Calculated properties

DFT (r2SCAN) run on low-density a-InGaZnO4 (ρ = 5.53 g/cm³), O atom (bonded to 1 In, 1 Ga and 1 Zn; 2.38 Å from the defect) at an O vacancy holding one H (charge +1; as H on metal; the missing O was bonded to 3 In and 1 Ga; nearest metals Ga at 1.9 Å, In at 2.3 Å, In at 2.4 Å, In at 2.5 Å and In at 3.0 Å) (remark: such values missed their lab check; a learned potential made the glass) finished: nuclear quadrupole coupling constant C_Q of ¹⁷O = 4.57 MHz, asymmetry ηQ of the quadrupole coupling tensor = 0.64
r2SCAN with semicore states run on a-GaZnO (Ga:Zn = 5:1), O atom (bonded to 2 Ga and 1 Zn at 1.87 to 1.88 Å), defect-free, quenched sample 2 (remark: such values missed their lab check; a learned potential made the glass) finished: nuclear quadrupole coupling constant C_Q of ¹⁷O = 5.43 MHz
LAK on r2SCAN geometries run on amorphous 2:1:1 indium-gallium-zinc oxide, O atom (bonded to 3 In and 1 Ga; 2.56 Å from the defect) at an O vacancy (charge 0; the missing O was bonded to 2 In, 1 Ga and 1 Zn; nearest metals Zn at 1.4 Å, In at 2.3 Å, In at 2.4 Å, Ga at 2.4 Å and Zn at 3.5 Å) (remark: such values missed their lab check; a learned potential made the glass; it may ionize in a larger cell) finished: nuclear quadrupole coupling constant C_Q of ¹⁷O = 3.66 MHz
r2SCAN with semicore states run on amorphous In-Ga-Zn oxide (In:Ga:Zn = 10:1:1), O atom (bonded to 2 In and 1 Ga at 1.84 to 2.26 Å), defect-free, quenched sample 4 (remark: such values missed their lab check; a learned potential made the glass) finished: nuclear quadrupole coupling constant C_Q of ¹⁷O = 5.42 MHz
LAK on r2SCAN geometries run on amorphous 4:2:3 indium-gallium-zinc oxide, O atom (neighbours Ga at 1.98 Å (which has 6 O), In at 2.06 Å (5 O), In at 2.09 Å (5 O); 3.71 Å from the defect) at an O vacancy holding one H (charge +1; as H on metal; the missing O was bonded to 1 In, 1 Ga and 2 Zn; nearest metals Zn at 1.9 Å, Zn at 2.0 Å, Ga at 2.9 Å, Ga at 3.0 Å and In at 3.7 Å) (remark: such values missed their lab check; a learned potential made the glass; includes a lasting rearrangement of the glass) finished: nuclear quadrupole coupling constant C_Q of ¹⁷O = 5.29 MHz, asymmetry ηQ of the quadrupole coupling tensor = 0.69
LAK on r2SCAN geometries run on a-InGaO (In:Ga = 1:1), O atom (bonded to 1 In and 2 Ga; 2.87 Å from the defect) at an O vacancy (charge 0; the missing O was bonded to 1 In and 3 Ga; nearest metals In at 1.5 Å, Ga at 1.6 Å, Ga at 2.7 Å, Ga at 2.7 Å and Ga at 3.1 Å) (remark: such values missed their lab check; a learned potential made the glass; includes a lasting rearrangement of the glass) finished: nuclear quadrupole coupling constant C_Q of ¹⁷O = 4.54 MHz
LAK on r2SCAN geometries run on amorphous 5:1:3 indium-gallium-zinc oxide, O atom (bonded to 2 In and 2 Zn; 3.68 Å from the defect) at an O vacancy (charge 0; the missing O was bonded to 1 Ga and 2 Zn; nearest metals Ga at 1.6 Å, Zn at 1.7 Å, Zn at 1.8 Å, In at 3.0 Å and Ga at 3.4 Å) (remark: such values missed their lab check; a learned potential made the glass; the sign means little, as η is near 1) finished: nuclear quadrupole coupling constant C_Q of ¹⁷O = -3.75 MHz
DFT (r2SCAN) run on amorphous 3:1:2 indium-gallium-zinc oxide, O atom (bonded to 4 In; 3.64 Å from the defect) at interstitial H (charge +1; as a hydroxyl; nearest metals In at 2.4 Å, In at 2.6 Å, In at 2.8 Å, In at 2.9 Å and In at 3.4 Å) (remark: such values missed their lab check; a learned potential made the glass) finished: nuclear quadrupole coupling constant C_Q of ¹⁷O = -2.44 MHz, asymmetry ηQ of the quadrupole coupling tensor = 0.63
LAK on r2SCAN geometries run on amorphous 5:1:6 indium-gallium-zinc oxide, O atom (bonded to 2 In and 1 Zn; to 3 In and 1 Zn without the defect; 2.76 Å from the defect) at an O vacancy holding one H (charge -1; as H on metal; the missing O was bonded to 1 In, 1 Ga and 1 Zn; nearest metals In at 1.7 Å, In at 2.0 Å, In at 2.3 Å, Zn at 2.3 Å and Zn at 3.7 Å) (remark: such values missed their lab check; a learned potential made the glass; the structure isn't a minimum in HSE06; metals trap two of the electrons, and in HSE06 such forms are almost never as stable as charge +1) finished: nuclear quadrupole coupling constant C_Q of ¹⁷O = 4.16 MHz
r2SCAN with semicore states run on glassy Ga2O3, O atom (bonded to 3 Ga at 1.81 to 2.23 Å), defect-free, quenched sample 3 (remark: such values missed their lab check; a learned potential made the glass) finished: nuclear quadrupole coupling constant C_Q of ¹⁷O = 4.20 MHz
DFT (r2SCAN) run on a-GaZnO (Ga:Zn = 1:2), O atom (bonded to 1 Ga and 2 Zn; 2.79 Å from the defect) at an O vacancy holding one H (charge -1; as H on metal; the missing O was bonded to 2 Ga and 1 Zn; nearest metals Ga at 1.6 Å, Ga at 1.7 Å, Zn at 2.1 Å, Zn at 2.6 Å and Zn at 3.5 Å) (remark: such values missed their lab check; a learned potential made the glass; metals trap two of the electrons, and in HSE06 such forms are almost never as stable as charge +1) finished: nuclear quadrupole coupling constant C_Q of ¹⁷O = 4.75 MHz, asymmetry ηQ of the quadrupole coupling tensor = 0.81
DFT (r2SCAN) run on amorphous In-Ga-Zn oxide (In:Ga:Zn = 2:1:3), O atom (bonded to 2 In and 2 Zn; 2.85 Å from the defect) at interstitial H (charge +1; as a hydroxyl; nearest metals In at 2.3 Å, Zn at 2.5 Å, In at 2.6 Å, Zn at 3.0 Å and In at 3.1 Å) (remark: such values missed their lab check; a learned potential made the glass) finished: nuclear quadrupole coupling constant C_Q of ¹⁷O = -2.39 MHz, asymmetry ηQ of the quadrupole coupling tensor = 0.48